First-principles data

YBiO3 [R3c] | DFT-r2SCAN | C11 112 GPa | C12 54.8 GPa | C13 14.2 GPa | C33 69.5 GPa | C44 27.0 GPa | C14 13.3 GPa
IrSbTe [P213] | DFT-r2SCAN | C11 279 GPa | C12 61.2 GPa | C44 77.0 GPa
Mg<sub>2</sub>TeS [R3m] | r2SCAN+rVV10 and r2SCAN | C11 73.8 GPa | C12 34.0 GPa | C13 30.4 GPa | C33 82.6 GPa | C44 13.1 GPa | C14 -6.8 GPa
6H-CdI<sub>2</sub> [P3m1] | r2SCAN+rVV10 and r2SCAN | C11 45.5 GPa | C12 17.4 GPa | C13 8.5 GPa | C33 22.4 GPa | C44 5.7 GPa | C14 0.3 GPa